Calculated properties

A Cl atom (in Cl5W; bonded to W; Cl-W 2.34 Å) of reacted WCl6 (split into Cl5W (on Hf and O) and Cl (on Hf)) on amorphous HfO2 with 6.7 OH per nm² (coverage 0.84 per nm²) was studied in r2SCAN ΔSCF on r2SCAN+rVV10 geometries (remark: its lab check passed, but had no case like this; one small patch, and a learned potential made the glass; other products may be lower; less sure, as electrons probably drifted into a level that the hole pulls down), where its core-level Cl 2p3/2 binding energy (from the vacuum level of the adsorbate-free surface, calibrated to one measured line) equals 203.33 eV.